First-principles data

- Fe₄NiGa₂ (R3̄m, No. 166): r²SCAN calculated bandgap 0.00 eV
- Rb2CuF5 (P4/mmm): HSE06 calculated bandgap 3.59 eV
- BiAlO₄ (Cmmm, No. 65): HSE06 calculated bandgap 1.46 eV
- GaSn₂Sb (I4̄2d, No. 122): HSE06 calculated bandgap 0.00 eV
- Ta₄GaSi (I422, No. 97): r²SCAN calculated bandgap 0.00 eV
- Na3Sc2TcO6 (C2/m): HSE06 calculated bandgap 2.15 eV
- Mg₄PtSi₂ (R3̄m, No. 166): HSE06 calculated bandgap 0.00 eV
- Sr₂MgPt₃As₄ (P4̄m2, No. 115): HSE06 calculated bandgap 0.00 eV
- C₂₃H₁₄Br₂O (P1̄, No. 2): HSE06 calculated bandgap 3.29 eV
- Tl2AgUS4 (P2/m): HSE06 calculated bandgap 0.84 eV
- K₃TlBr₆ (P2₁/c, No. 14): HSE06 calculated bandgap 2.92 eV
- Lu₃PO₃ (C2/m, No. 12): HSE06 calculated bandgap 1.97 eV
- KAlH₄ (I4₁/a, No. 88): HSE06 calculated bandgap 5.85 eV
- Cu2FeGeS4 (I-4): HSE06 calculated bandgap 1.92 eV
- AgNiIrF₆ (P3̄1c, No. 163): HSE06 calculated bandgap 3.89 eV
- RbBi₃O₄Cl₂ (Amm2, No. 38): HSE06 calculated bandgap 3.56 eV
- YRhPdGe₂ (I4̄m2, No. 119): HSE06 calculated bandgap 0.00 eV
- Ba4As2S (Fd-3m): HSE06 calculated bandgap 1.50 eV
- C12H16N2NiO8 (P-1): HSE06 calculated bandgap 4.04 eV
- Na₂DyBiSe₄ (P2/m, No. 10): HSE06 (remark: 4f levels left out) calculated bandgap 2.29 eV
- Fr₃CoH₆ (Fm3̄m, No. 225): HSE06 calculated bandgap 3.90 eV
- Cs2AgPdBr5 (P4/mmm): HSE06 calculated bandgap 1.05 eV
- BaZnCrF₇ (P2₁/c, No. 14): HSE06 calculated bandgap 5.79 eV
- GaUCl5 (C2/c): HSE06 calculated bandgap 2.95 eV